First-principles data

LAK on r2SCAN geometries run on amorphous In-Ga-Zn-O (In:Ga:Zn = 3:1:2), H atom (of a hydroxyl; nearest O at 0.985 and 1.86 Å; its O has Zn at 2.02 Å (which has 4 O), In at 2.24 Å (5 O)) at interstitial H (charge -1; as a hydroxyl; nearest metals Zn at 2.4 Å, Zn at 2.4 Å, Zn at 2.6 Å, In at 2.6 Å and In at 2.7 Å) (remark: such values missed their lab check, which had only other elements; a learned potential made the glass; it may ionize in a larger cell; metals trap two of the electrons, and in HSE06 such forms are almost never as stable as charge +1) finished: quadrupole coupling C_Q of ²H = 0.239 MHz, field-gradient asymmetry η = 0.04
transition-state theory on optB88-vdW//r2SCAN+rVV10 run on amorphous SiO2 surface with an OH density of 4.1 nm⁻², MoO2Cl2 adsorbed on a full inhibitor layer of methanesulfonic acid (bound by MeSO3H + OH* → CH3SO3* + H2O; 3.4 per nm²), surface cell area 1.45 nm², p = 10 Pa (remark: not checked against measurements; one patch of a glass that a learned potential made; the slab has a lower form; with estimated vibrations) finished: log10 of the equilibrium fractional coverage by the intact molecule, ignoring reactions (400 °C) = -8.1
r2SCAN+rVV10 run on Cl2 adsorbed on the hydroxylated (110) surface of rutile SnO2 carrying 4.7 terminal and 4.7 bridging OH per nm², 0.78 intact molecules per nm² (remark: not checked against measurements; depends on the slab's thickness) finished: adsorption energy (negative if bound) = -0.42 eV
r2SCAN+rVV10 run on EtNH2 adsorbed on hydroxylated monoclinic ZrO2(-111), with 4.5 bridging OH per nm², 0.75 intact molecules per nm² finished: shortest bond from adsorbate N to surface Zr = 2.43 Å, shortest hydrogen bond (N-H···O, from the adsorbate's H to the acceptor) = 2.11 Å, largest change in C-N bond length on adsorption = 0.015 Å, largest change in N-H bond length on adsorption = 0.010 Å
ωB97M-V/C-PCM//B3LYP-D4 run on Si-H cleavage reaction between the NH2O⁻ anion and the native oxide layer on Si in aqueous media (cluster model: Si(OSiH3)3-H), associative attack at 1 molar etchant, with 3 more water molecules included explicitly (remark: this method missed its lab check; in ωB97M-V/SMD it lies below a neighboring minimum, so is no barrier from that side) finished: Gibbs energy of the first transition state relative to the separated reactants (Si-O forms, 25 °C) = 34.6 kJ/mol
r2SCAN+rVV10 run on a free-standing (11-20) film of 10 cation layers cut from wurtzite (P63mc) ZnO, with 4 H2O taken up on each face per 29 Å² cell (remark: not checked against measurements) finished: effective coordination number in cation layer 1 (counted from the surface, mean of both faces) = 4.3, effective coordination number in cation layer 2 (counted from the surface, mean of both faces) = 4.0, effective coordination number in cation layer 3 (counted from the surface, mean of both faces) = 4.0, effective coordination number in cation layer 4 (counted from the surface, mean of both faces) = 4.0, effective coordination number in cation layer 5 (counted from the surface, mean of both faces) = 4.0
HSE06-D3(BJ) on r2SCAN+rVV10 geometries run on 3-layer stack of MoSi2N4 in AbBcBbA BcCaCcB AbBcBbA stacking, stacking written from the bottom layer up, anion sites capitalized (remark: not checked against measurements) finished: electrostatic potential step (vacuum above minus below) = 0.0 mV, out-of-plane 2D polarization (positive upward) = 0.000 pC/m
rev-vdW-DF2 run on CH3CH(CH2)CH2(ads) → CH3C(CH2)CH2(ads) + H(ads) on IrAl(110) with mixed Al/Ir termination (remark: this method missed its lab check) finished: activation barrier from the adsorbed reactant = 0.74 eV
HSE06 ΔSCF on r2SCAN+rVV10 geometries run on amorphous Si3N4 with 4.3 NH2 and 4.3 NH per nm², C atom (bonded to 3 H and N; C-N 1.46 Å) of intact adsorbed Zr(NMe2)4, coverage 0.86 per nm² (remark: its lab check passed, but had no case like this; one small patch, and a learned potential made the glass; the surface is metastable, as it has a lower form; partly dissociated, with a bond stretched by over 18%; a bond of the surface opens) finished: core-level C 1s binding energy (from the vacuum level of the adsorbate-free surface, calibrated to one measured line) = 289.12 eV
r2SCAN+rVV10 run on Si(100)-(2×1), with one H on each dimer atom, etch step (*Si)2(*SiH)Si(NH2) + HF(g) → (*Si)2SiF(NH2) + *SiH2 (HF breaking the Si-Si dimer bond), 1.18 nm² cell finished: zero-point correction to the activation barrier (from the adsorbed state) = -0.18 eV, zero-point correction to the transition-state energy (relative to the separated reactants) = -0.07 eV, zero-point correction to the adsorption energy before reaction = 0.11 eV, zero-point correction to the reaction energy (from the separated reactants to the product) = 0.05 eV
rev-vdW-DF2 run on CH3C(C)C(CH)O on Ru(0001) finished: shortest bond from adsorbate C to surface Ru = 1.98 Å, longest C-C bond length within the adsorbate = 1.52 Å, C-H bond length within the adsorbate = 1.14 Å, C-O bond length within the adsorbate = 1.22 Å
r2SCAN+rVV10//rev-vdW-DF2 run on dissociation of adsorbed CF2O into adsorbed CFO and F on Co(0001) (remark: not checked against measurements) finished: reaction energy (each species adsorbed separately) = -1.30 eV
ωB97X-D3(BJ) run on gaseous Ni(EtCp)H⁺, doublet, cation of: (ethylcyclopentadienyl)hydridonickel finished: shortest Ni-C distance (center to ligand) = 2.018 Å, longest Ni-C distance (center to ligand) = 2.173 Å, Ni-H distance (center to ligand) = 1.467 Å, EtCp-Ni-H angle = 115 degrees
r2SCAN-D4//ωB97X-D3(BJ) run on gas-phase electron-impact dissociative ionization BHF + e⁻ → H⁺ + BF + 2e⁻ (remark: not checked against measurements) finished: thermochemical threshold energy at 0 K = 15.98 eV
PBEsol ΔSCF on r2SCAN+rVV10 geometries run on bare α-Al2O3(0001), N atom (in C6H18N3Zr; bonded to 2 C and Zr, and to Al of the surface; one of 2 alike) of reacted ZrCp(NMe2)3 (split into C6H18N3Zr (on Al and O) and C5H5 (on Al)), coverage 0.73 per nm² (remark: not checked against measurements; other products may be lower) finished: core-level N 1s binding-energy shift (relative to N bonded to 2 C and Zr in gaseous ZrCp(NMe2)3) = 0.84 eV
ωB97M-V//ωB97X-D3(BJ) run on gas-phase dissociative ionization e⁻ + iBu → iPr⁺ + CH2 + 2 e⁻, parent molecule: isobutyl radical (remark: not checked against measurements) finished: thermochemical threshold energy at 0 K = 11.33 eV